Calculated properties

Calculations on the (213) surface of CuGaSi2As4 (I-4) with r²SCAN+rVV10 (remark: perhaps lowered by a distortion) yield a surface energy of 1.03 J/m².
Calculations on the (331) surface of Cd2Nb2O7 (Fd-3m) with r²SCAN (remark: may be polar) yield a surface energy of 1.28 J/m².
With r²SCAN, we obtain for CaAg4Al8Si(111) (P4mm, tetragonal) a surface energy of 1.12 J/m².
Calculations on Nd3GeS2(105) (Immm, orthorhombic) with r²SCAN yield a surface energy of 0.79 J/m².
With r²SCAN, we obtain for spinel MgIn2S4(100) a surface energy of 0.53 J/m².
Calculations on GeSiB39As39(010) (Pmm2, orthorhombic) with r²SCAN (remark: may be polar) yield a surface energy of 1.55 J/m².
Calculations on SiC(10-11) (P63/mmc, hexagonal) with r²SCAN (remark: may be polar) yield a surface energy of 2.53 J/m². In experiments on SiC (hexagonal, P63mc), the mean surface energy is 3 J/m².
Calculations on Ta3N(010) (Immm, orthorhombic) with r²SCAN+rVV10 yield a surface energy of 2.71 J/m².
Calculations on AgZnPSe4(100) (I-4, tetragonal) with r²SCAN+rVV10 yield a surface energy of 0.39 J/m².
With r²SCAN, we obtain for Ba2Si5N8(101) (Pmn21, orthorhombic) (remark: may be polar) a surface energy of 1.97 J/m².
With r²SCAN, we obtain for YTaRhIrSb2(110) (I212121, orthorhombic) (remark: may be polar) a surface energy of 1.66 J/m².
With r²SCAN, we obtain for Zr3W4N12(211) (P4/nbm, tetragonal) (remark: may be polar) a surface energy of 1.29 J/m².
Calculations on Lu4C3(100) (I-43d, cubic) with r²SCAN (remark: may be polar) yield a surface energy of 1.90 J/m².
With r²SCAN, we obtain for Na4ScAs(110) (P4/nmm, tetragonal) a surface energy of 0.34 J/m².
Calculations on FeCo2Si6(10-12) (P-3m1, trigonal) with r²SCAN yield a surface energy of 1.75 J/m².
Calculations on Sc7B8O3(10-18) (P-3m1, trigonal) with r²SCAN yield a surface energy of 2.29 J/m².
With r²SCAN+rVV10, we obtain for NdHf3S6(001) (C2/m, monoclinic) a surface energy of 0.74 J/m².
Calculations on the (120) surface of Ge3SiS8 (P-4) with r²SCAN+rVV10 yield a surface energy of 0.64 J/m².
With r²SCAN+rVV10, we obtain for SrWO4(110) (I41/amd, tetragonal) a surface energy of 0.66 J/m².
With r²SCAN, we obtain for Rb4ZnGa12Sb4P6(110) (I-43m, cubic) a surface energy of 0.54 J/m².
With r²SCAN, we obtain for Ni2SbTe2(0001) (P63/mmc, hexagonal) (nonmagnetic calculation) a surface energy of 0.07 J/m².
Calculations on GaAlAs2(11-20) (P3m1, trigonal) with r²SCAN+rVV10 yield a surface energy of 0.84 J/m².
With r²SCAN+rVV10, we obtain for Sn2SbAs3(101) (Imm2, orthorhombic) a surface energy of 0.50 J/m².
Calculations on ZnIn2GeN4(110) (Pmn21, orthorhombic) with r²SCAN+rVV10 yield a surface energy of 1.63 J/m².
With r²SCAN, we obtain for TlAlGeSiO6(100) (I41/a, tetragonal) a surface energy of 1.03 J/m².
With r²SCAN, we obtain for TmFe4Si2(210) (Pnnm, orthorhombic) a surface energy of 2.09 J/m².
With r²SCAN, we obtain for ZrCuAl4(116) (I4/mmm, tetragonal) a surface energy of 1.18 J/m².
With r²SCAN+U, we obtain for MgNi3O4(110) (P4/mmm, tetragonal) a surface energy of 1.12 J/m².
With r²SCAN, we obtain for the (101) surface of La4Al4Ge6Si12O13 (Immm) (remark: may be polar) a surface energy of 1.62 J/m².
With r²SCAN, we obtain for CuZn2Au3Si2Te8(103) (P-4, tetragonal) a surface energy of 0.31 J/m².
Calculations on LaGaO(130) (Cmcm, orthorhombic) with r²SCAN yield a surface energy of 0.61 J/m².
Calculations on Ho2Pt(001) (Pnma, orthorhombic) with r²SCAN yield a surface energy of 1.08 J/m².